DFT results

crystal & functional & remark & result \\
\hline
amorphous Ge30Ga20Sb12Te38 & r2SCAN+rVV10 & a learned potential made the glass & mass density (ρ) 5.479 g/cc; Young's modulus 38.6 GPa; average atomic coordination 3.35; mean bond length 2.652 angstrom; formation energy per atom (E$_{form}$) -0.0491 eV atom⁻¹ \\
amorphous silicon barium aluminum boron oxide (Si$_{0.45}$Ba$_{0.29}$Al$_{0.17}$B$_{0.09}$O$_{1.58}$) & r2SCAN+rVV10 & a learned potential made the glass & mass density (ρ) 3.553 g/cc; Young's modulus 58.2 GPa; avg. CN of cations 4.99; mean bond length 2.158 angstrom; formation energy per atom (E$_{form}$) -3.13 eV atom⁻¹ \\